Compound & Symmetry & Functional & Formation energy per atom [eV atom⁻¹] \\
\hline
ordered Hg$_{0.25}$Cd$_{0.75}$S & P$\bar{4}$3m, cubic & r²SCAN+rVV10 & -0.6 \\
Ag2HgGeSe3S & P1 & r²SCANh & -0.3 \\
ordered Mg$_{0.5}$Cd$_{0.5}$Te$_{0.25}$Se$_{0.75}$ & C2, monoclinic & r²SCAN+rVV10 & -1.0 \\
magnesium thioaluminate & Cccm, orthorhombic & r2SCAN & -1.2 \\
BaCdSbF & P4/nmm, tetragonal & r2SCAN & -2.0 \\
TaMoSe$_{4}$ & P$\bar{6}$m2, hexagonal & optB86b-vdW & -0.7 \\
Ca$_{5}$Sn$_{2}$As$_{6}$ & Pbam, orthorhombic & HSE06 & -1.0 \\
Sc$_{3}$Ni$_{2}$Zn$_{3}$ & P$\bar{6}$2m, hexagonal & r2SCAN & -0.4 \\
Ba$_{3}$Ga$_{4}$O$_{9}$ & P$\bar{1}$, triclinic & PBE0 & -2.4 \\
Na$_{3}$Sn$_{2}$ & R$\bar{3}$m, rhombohedral & r2SCAN & -0.2 \\
PaSc$_{3}$Ru$_{3}$ & R$\bar{3}$, rhombohedral & r2SCAN & -0.4 \\
Ga$_{2}$AlN$_{3}$ & Imm2, orthorhombic & r2SCAN & -1.0 \\